First-principles data

* Au3 W1 (space group No. 47), in the unit cell of WPt₃: HSE06 electronic DOS in a window of about ±0.2 eV centered on the Fermi energy 0.462 states/eV per atom, average Fermi velocity 5.064 10⁵ m/s
* Cu3 Rh1 (space group No. 194): r2SCAN electronic DOS in a window of about ±0.2 eV centered on the Fermi energy 0.768 states/eV per atom
* CaLiScIn (space group F-43m): PBEsol electronic DOS in a window of about ±0.2 eV centered on the Fermi energy 0.725 states/eV per atom, average Fermi velocity 3.030 10⁵ m/s
* HfRhCuSi2 (space group I-4m2): AM05 electronic DOS in a window of about ±0.2 eV centered on the Fermi energy 0.418 states/eV per atom
* ordered CaHf₀.₅Zr₀.₅Sb₀.₅P₁.₅ (space group No. 6), under biaxial strain of +1% in the (001) plane, other dimensions fixed: HSE06 electronic DOS in a window of about ±0.2 eV centered on the Fermi energy 0.100 states/eV per atom, energy relative to the unstrained structure 2.547 meV/atom, mean in-plane normal stress in the tension-positive convention 1.741 GPa
* C3 Ta1 V1 W1 (space group No. 146): HSE12s electronic DOS in a window of about ±0.2 eV centered on the Fermi energy 0.626 states/eV per atom
* Au1 Ti3 (space group No. 63), in the unit cell of Ti₃Rh: r2SCAN electronic DOS in a window of about ±0.2 eV centered on the Fermi energy 1.013 states/eV per atom
* Mo3 V5 (space group No. 123), in the unit cell of Ta₅Mo₃: r2SCAN+SOC electronic DOS in a window of about ±0.2 eV centered on the Fermi energy 1.396 states/eV per atom
* Sc6Al2CO (space group Fm-3m): HSE06 electronic DOS in a window of about ±0.2 eV centered on the Fermi energy 0.418 states/eV per atom, VRH shear modulus G 87.40 GPa, E_Hill 206.4 GPa, C11 222.0 GPa, C12 50.64 GPa, C44 88.56 GPa
* Ni4 Pt1 (space group No. 87): r2SCAN electronic DOS in a window of about ±0.2 eV centered on the Fermi energy 1.163 states/eV per atom, spin polarisation of the electronic states near the Fermi level -73.95 %, largest atomic spin magnetic moment 0.831 μB
* NiRhAl2 (space group P3m1), on the lattice of NiCuAl2: OFR2 electronic DOS in a window of about ±0.2 eV centered on the Fermi energy 0.606 states/eV per atom, average Fermi velocity 3.956 10⁵ m/s
* Ag1 Au1 Cu1 Zn1 (space group No. 47): PBEsol electronic DOS in a window of about ±0.2 eV centered on the Fermi energy 0.287 states/eV per atom, average Fermi velocity 10.20 10⁵ m/s, VRH shear modulus G 35.21 GPa, E_Hill 97.59 GPa, free-carrier plasma energy averaged over all directions 8.360 eV, (ρλ)_avg over directions 8.062 10⁻¹⁶ Ω m²
* C1 Ga1 Mo2 (space group No. 194), in the unit cell of Hf₂GaC: r2SCAN electronic DOS in a window of about ±0.2 eV centered on the Fermi energy 0.773 states/eV per atom
* Ba1 Ni2 Sc1 Si2 (space group No. 99): rev-vdW-DF2 electronic DOS in a window of about ±0.2 eV centered on the Fermi energy 0.785 states/eV per atom
* Al1 Cu1 V1 (space group No. 129): r2SCAN-L electronic DOS in a window of about ±0.2 eV centered on the Fermi energy 0.491 states/eV per atom
* HfTiN2 (space group I41/amd), on the lattice of HfZrN2: r2SCAN electronic DOS in a window of about ±0.2 eV centered on the Fermi energy 0.431 states/eV per atom
* Au5Ag (space group P4/mmm): HSE12s electronic DOS in a window of about ±0.2 eV centered on the Fermi energy 0.245 states/eV per atom
* ordered Ta₀.₅Nb₀.₅Si₂ (space group No. 8): WC electronic DOS in a window of about ±0.2 eV centered on the Fermi energy 0.559 states/eV per atom
* Au3 Sc2 Zn1 (space group No. 164): LDA electronic DOS in a window of about ±0.2 eV centered on the Fermi energy 0.561 states/eV per atom
* Al1 As1 Ga1 N1 (space group No. 156), at 6 GPa: PBEsol electronic DOS in a window of about ±0.2 eV centered on the Fermi energy 0.143 states/eV per atom, free-carrier plasma energy averaged over all directions 2.752 eV, Drude ħω_p (ab-plane component) 3.002 eV, ħω_p,c 2.167 eV, (ρλ)_avg over directions 39.26 10⁻¹⁶ Ω m², basal-plane ρλ 31.67 10⁻¹⁶ Ω m²
* CaAg3Ga2 (space group Cmmm), +1% biaxial strain in the (001) plane: r2SCAN electronic DOS in a window of about ±0.2 eV centered on the Fermi energy 0.333 states/eV per atom, energy relative to the unstrained structure 1.556 meV/atom, mean in-plane normal stress in the tension-positive convention 1.241 GPa
* As2 Ba1 In1 S4 (space group No. 23): WC electronic DOS in a window of about ±0.2 eV centered on the Fermi energy 0.220 states/eV per atom
* hexagonal VSi₂, +0.75% [112̄0]/[11̄00] shear strain: PBEsol electronic DOS in a window of about ±0.2 eV centered on the Fermi energy 0.587 states/eV per atom, energy relative to the unstrained structure 0.367 meV/atom, tangential stress 1.256 GPa
* ordered ZrS₀.₅Se₀.₅Te (space group No. 156): vdW-DF3-opt2 electronic DOS in a window of about ±0.2 eV centered on the Fermi energy 0.261 states/eV per atom, VRH shear modulus G 20.80 GPa, E_Hill 50.69 GPa, C11 85.39 GPa, C12 18.12 GPa, C13 10.66 GPa
* Co1 Pd1 Si1 (space group No. 216), in the unit cell of IrPdSi: SCAN electronic DOS in a window of about ±0.2 eV centered on the Fermi energy 0.470 states/eV per atom, average Fermi velocity 5.709 10⁵ m/s, spin polarisation of the electronic states near the Fermi level -43.00 %, largest atomic spin magnetic moment 0.687 μB
* Mo1 Ti3 (space group No. 63): WC electronic DOS in a window of about ±0.2 eV centered on the Fermi energy 1.422 states/eV per atom
* orthorhombic PtGe, under biaxial strain of +3% in the (001) plane, other dimensions fixed: PBEsol electronic DOS in a window of about ±0.2 eV centered on the Fermi energy 0.261 states/eV per atom, energy relative to the unstrained structure 31.15 meV/atom, mean in-plane normal stress in the tension-positive convention 9.451 GPa
* Al2 Co1 Cu1 (space group No. 123), in the unit cell of TiCuAl₂: WC electronic DOS in a window of about ±0.2 eV centered on the Fermi energy 0.636 states/eV per atom, average Fermi velocity 4.445 10⁵ m/s, spin polarisation of the electronic states near the Fermi level -19.66 %, largest atomic spin magnetic moment 0.460 μB
* Ga1 Rh2 Ta1 (space group No. 123): PBEsol electronic DOS in a window of about ±0.2 eV centered on the Fermi energy 0.468 states/eV per atom, average Fermi velocity 6.165 10⁵ m/s, VRH shear modulus G 107.7 GPa, E_Hill 281.0 GPa, C11 402.1 GPa, C12 139.0 GPa
* Ba2 Br1 Sb1 (space group No. 123): AM05 electronic DOS in a window of about ±0.2 eV centered on the Fermi energy 0.041 states/eV per atom, VRH shear modulus G 16.18 GPa, E_Hill 40.78 GPa, C11 46.18 GPa, C12 25.70 GPa, C13 4.96 GPa
* LaY3Sb2Se2 (space group Pm): LDA electronic DOS in a window of about ±0.2 eV centered on the Fermi energy 0.432 states/eV per atom
* anti-ThCr2Si2-type Gd₂BiO₂, -2% equibiaxial strain in (001): PBEsol+SOC electronic DOS in a window of about ±0.2 eV centered on the Fermi energy 0.146 states/eV per atom, largest atomic spin magnetic moment 6.722 μB, max. abs. orbital moment on a single atom 0.032 μB